First-principles data

formula; space group; theory; remark; enthalpy of mixing ΔH_mix from the F4̄3m end members InP and AlP [meV atom⁻¹]
ordered Al₀.₇₅In₀.₂₅P; P4̄3m; DFT-HSE06; doubtful: it includes the strain energy of another functional's geometry; 10.33